First-principles data

| crystal | space group | method | remark | energy of formation [eV per atom] |
|---|---|---|---|---|
| hexagonal KMo₃Te₃ | P6₃/m | r²SCAN-L | - | -0.57 |
| monoclinic ordered GaSe₀.₇₅S₀.₂₅ | C2/m | r²SCAN+D3(BJ) | - | -0.72 |
| TaNbWSi6 | Fmm2 | BEEF-vdW | doubtful: it includes the strain energy of another functional's geometry | -0.38 |
| VIr3 | P63/mmc | r²SCAN+SOC | - | -0.55 |